Computed values

CdZnHf₂N₄ (space group P3m1) was studied in r2SCAN+rVV10, where its net moment equals 0.00 μB per atom.
Within HSE06, Tl₈Cd₃Zn₉Te₁₆ (space group P2) is found to have a computed band gap of 1.93 eV.
Within r2SCAN+rVV10, Ra₂Ba₄Er₃Pa₃O₁₈ (space group C2/m) is found to have a volume of 16.6 Å³ per atom.
Mg3CdZn4Si6As12S2 (space group P1) was studied in r2SCANh, where its net moment equals 0.00 μB per atom.
TiTaO4 (space group I41md) (double counting: following, bands: r2scan, kelvin: 600, wavelength: 633) was studied in r2SCAN+DMFT at 600 K with no U on the anions, where its reflectance at 633 nm by DMFT equals 18 %, its absorption coefficient at 633 nm by DMFT equals 7.6 per μm, its photon energy at which an insulator's absorption reaches 5 per μm by DMFT equals 1.8 eV and its solar absorptance of an insulator's 200 nm film by DMFT equals 49 %.
Within r²SCAN, Co2Ni (space group Pnma) is found to have a largest atomic moment of 1.96 μB, a size of the spin polarisation at Fermi level of 60 % and a lead of parallel spins over the best other order of 140 meV per magnetic atom.
Within r2SCAN+rVV10, Cs2Cd3Te4 (space group P42/mcm) is found to have a lattice thermal conductivity in its best direction at 300 K by the Boltzmann equation in r2SCAN of 0.75 W/(m K).
IrAgPb₂ (space group Fm-3m) was studied in r2SCAN, intrinsic part, bands filled at 300 K, where its spin Hall conductivity in r2SCAN with the spin along its own flow equals 0 ħ/e S/cm and its spin Hall conductivity in r2SCAN equals 1028 ħ/e S/cm.